DFT results

1. PaOBr3 [C2/m]: r²SCAN+rVV10 calculated density 5.62 g/cm^3, formation energy ΔEcp relative to the most competing phases -34 meV/atom, cohesive energy per atom 5.10 eV/atom
2. roquesite (CuInS2): r²SCAN+rVV10 calculated density 4.81 g/cm^3, formation energy ΔEcp relative to the most competing phases -34 meV/atom, cohesive energy per atom 3.85 eV/atom; vs measured: density = 4.71 g/cm³ (chalcopyrite)
3. stannite CuZn2InS4 [I-42m]: r²SCAN+rVV10 calculated density 4.51 g/cm^3, formation energy ΔEcp relative to the most competing phases 5 meV/atom, cohesive energy per atom 3.59 eV/atom
4. Ho2SnI2 [R-3m]: r²SCAN+rVV10 calculated density 6.81 g/cm^3, formation energy ΔEcp relative to the most competing phases -13 meV/atom
5. LiRhSi [P4/nmm]: r2SCAN meta-GGA calculated density 4.74 g/cm^3, formation energy ΔEcp relative to the most competing phases 60 meV/atom, cohesive energy per atom 4.59 eV/atom, N(EF) 0.19 per eV per atom
6. Ti4Zn2O [C2/m]: GGA-PBEsol calculated density 5.81 g/cm^3, formation energy ΔEcp relative to the most competing phases 40 meV/atom, N(EF) 1.03 per eV per atom
7. Hf15OsGe16 [Cm], no spin: r2SCAN meta-GGA calculated density 11.60 g/cm^3, cohesive energy per atom 5.76 eV/atom, N(EF) 0.372 per eV per atom
8. Zr3ON [C2/m]: r2SCAN meta-GGA calculated density 6.99 g/cm^3, formation energy ΔEcp relative to the most competing phases 91 meV/atom, cohesive energy per atom 6.84 eV/atom, N(EF) 0.47 per eV per atom
9. CdZn2Te3 [Imm2]: r2SCAN meta-GGA calculated density 5.66 g/cm^3, formation energy ΔEcp relative to the most competing phases 7 meV/atom, cohesive energy per atom 2.37 eV/atom
10. Nb16O [P4/mmm], no spin: r2SCAN meta-GGA calculated density 8.41 g/cm^3, cohesive energy per atom 6.46 eV/atom, N(EF) 1.135 per eV per atom
11. Ca2Rh3Sn5 [Cmc21]: r2SCAN meta-GGA calculated density 7.67 g/cm^3, formation energy ΔEcp relative to the most competing phases 44 meV/atom, cohesive energy per atom 4.27 eV/atom, N(EF) 0.54 per eV per atom
12. AlHf4N3 [P63/mmc]: r2SCAN meta-GGA calculated density 11.94 g/cm^3, formation energy ΔEcp relative to the most competing phases 21 meV/atom, cohesive energy per atom 6.97 eV/atom, N(EF) 0.23 per eV per atom
13. RbAg3Sb2 [C2/m]: r2SCAN meta-GGA calculated density 6.74 g/cm^3, formation energy ΔEcp relative to the most competing phases 33 meV/atom, cohesive energy per atom 2.59 eV/atom, N(EF) 0.31 per eV per atom
14. Ba24CoMo7O48 [P-1]: r2SCAN meta-GGA calculated density 6.20 g/cm^3, formation energy ΔEcp relative to the most competing phases 19 meV/atom, cohesive energy per atom 5.59 eV/atom
15. Zr36C [P-3m1], no spin: r2SCAN meta-GGA calculated density 6.41 g/cm^3, cohesive energy per atom 5.78 eV/atom, N(EF) 0.673 per eV per atom
16. Cd4ZnO5 [R3m]: r²SCAN+rVV10 calculated density 6.52 g/cm^3, formation energy ΔEcp relative to the most competing phases 139 meV/atom, cohesive energy per atom 3.37 eV/atom
17. In3SbSe2 [Immm]: r2SCAN meta-GGA calculated density 6.59 g/cm^3, formation energy ΔEcp relative to the most competing phases 101 meV/atom, cohesive energy per atom 2.90 eV/atom, N(EF) 0.28 per eV per atom
18. PbZrO3 [Pbam]: r2SCAN meta-GGA calculated density 8.00 g/cm^3, formation energy ΔEcp relative to the most competing phases 34 meV/atom, cohesive energy per atom 6.12 eV/atom; vs measured: density = 8.3 g/cm³
19. KSbO3 [R-3]: r²SCAN+rVV10 calculated density 4.56 g/cm^3, formation energy ΔEcp relative to the most competing phases 11 meV/atom, cohesive energy per atom 4.26 eV/atom
20. Ca4Pd3Cu [Pmm2]: revTPSS calculated density 4.90 g/cm^3, N(EF) 0.38 per eV per atom
21. MnP-type VAs [Pnma], no spin: r²SCAN+rVV10 calculated density 6.96 g/cm^3, cohesive energy per atom 4.59 eV/atom, N(EF) 0.406 per eV per atom; vs measured: VAs (Pnma): density = 6.28 g/cm³
22. La4N3 [R-3m]: r²SCAN+rVV10 calculated density 6.51 g/cm^3, formation energy ΔEcp relative to the most competing phases -5 meV/atom, cohesive energy per atom 5.85 eV/atom, N(EF) 0.45 per eV per atom
23. Ag2HgGeSeS3 [Pc]: r²SCAN+rVV10 calculated density 5.89 g/cm^3, formation energy ΔEcp relative to the most competing phases 18 meV/atom, cohesive energy per atom 3.15 eV/atom
24. B2 ScZn [Pm-3m]: r2SCAN meta-GGA calculated density 4.96 g/cm^3, cohesive energy per atom 3.16 eV/atom, N(EF) 0.747 per eV per atom
25. Ti8ON4 [P-4m2]: r2SCAN meta-GGA calculated density 5.05 g/cm^3, formation energy ΔEcp relative to the most competing phases 53 meV/atom, cohesive energy per atom 6.27 eV/atom, N(EF) 0.60 per eV per atom
26. La4Hf3O12 [R-3]: r2SCAN meta-GGA calculated density 8.20 g/cm^3, formation energy ΔEcp relative to the most competing phases 37 meV/atom, cohesive energy per atom 7.42 eV/atom
27. MnGeO3 [C2/c]: r²SCAN+U+rVV10 calculated density 4.95 g/cm^3; vs measured: MnGeO3 (orthopyroxene, Pbca): density = 4.777 g/cm³ (calculated from lattice constants, X-ray diffraction)
28. V2Ru3Si [Cmmm]: r2SCAN meta-GGA calculated density 9.20 g/cm^3, formation energy ΔEcp relative to the most competing phases 23 meV/atom, cohesive energy per atom 6.00 eV/atom, N(EF) 0.53 per eV per atom
29. Li2FePd3 [P4/mmm]: r2SCAN meta-GGA calculated density 8.06 g/cm^3, formation energy ΔEcp relative to the most competing phases 19 meV/atom, cohesive energy per atom 3.67 eV/atom, N(EF) 0.41 per eV per atom
30. delafossite LaCuO2: r²SCAN+rVV10 calculated density 5.43 g/cm^3, formation energy ΔEcp relative to the most competing phases 56 meV/atom, cohesive energy per atom 6.02 eV/atom
31. Sc3AlN [Pm-3m]: r2SCAN meta-GGA calculated density 3.42 g/cm^3, formation energy ΔEcp relative to the most competing phases -81 meV/atom, cohesive energy per atom 5.29 eV/atom, N(EF) 0.48 per eV per atom
32. Hg3Cd8CrTe12 [P1]: r²SCANh calculated density 6.15 g/cm^3, formation energy ΔEcp relative to the most competing phases 37 meV/atom